{"compound": "alpha-Al2O3", "space_group": "R-3c", "system": "calcium–hydrogen complex (Ca_Al–H_i), charge +1, spin 1/2, about C1 symmetry, nucleus: Al with 6 O at 1.79 to 2.03 Å, 2.01 Å from the atom with the most spin", "method": "DD-PBE0 on HSE06 geometries", "²⁷Al CQ [MHz]": 5.12, "N↑ − N↓ in the atom's Voronoi cell [electrons]": -0.008}
{"compound": "Al1 N1", "system": "silicon–zinc complex (Si_Al–Zn_Al), charge +1, spin 1/2, about C1 symmetry, nucleus: Al with 4 N at 1.87 to 1.90 Å, 1.9 Å from the atom with the most spin", "method": "PBEsol on HSE06 geometries", "²⁷Al CQ [MHz]": 4.11, "N↑ − N↓ in the atom's Voronoi cell [electrons]": 0.000}